First-principles data

Q: What does vdW-DF2 give for TiLi2F6 in #162?
A: The computed lowest direct band-gap energy E_dir is 4.365 eV.